Computed values

When a surface Si atom (bonded to 4 Si; 1.8 Å below the surface's top heavy atom; one of 9 alike) of bare Si(111), with adatoms and rest atoms (2×2) is calculated with r2SCAN on r2SCAN+rVV10 geometries (remark: the real surface's full reconstruction is left out), the Bader charge of Si (ground state) is 0.09 e and the Bader charge of Si (with the core hole, counting its charge) is -1.25 e.
We ran r²SCAN on As on Si's site next to interstitial O in alpha-quartz SiO2 (P3221) (charge +1) and found that its Bader charge of Si (one atom 3.2 Å from the defect's centre) is 3.22 e, its Bader charge of O (mean over 2 atoms 3.3 Å from the defect's centre) is -1.61 e, its Bader charge of Si (one atom 3.3 Å from the defect's centre) is 3.23 e, its Bader charge of Si (one atom 3.5 Å from the defect's centre) is 3.23 e, its Bader charge of O (mean over 2 atoms 3.6 Å from the defect's centre) is -1.62 e and its Bader charge of O (one atom 3.8 Å from the defect's centre) is -1.61 e.